Computed values

Al substituting for Hf adjacent to a Li interstitial defect in monoclinic hafnium oxide (No. 14) (charge +1, spin 1/2, about C1 symmetry, nucleus: O with 1 Al at 1.90 Å, 1 Li at 2.08 Å and 2 Hf at 2.08 to 2.17 Å, 2.63 Å from the atom with the most spin) was studied in PBEsol on HSE06 geometries, where its isotropic hyperfine interaction with the oxygen-17 nucleus equals -2.39 MHz, its ¹⁷O dipolar hyperfine coupling T (A∥ = a$_{iso}$ + 2T) equals -4.36 MHz, its oxygen-17 quadrupole coupling constant (QCC) equals 1.18 MHz and its spin density integrated over the atom's Voronoi cell equals 0.027 electrons.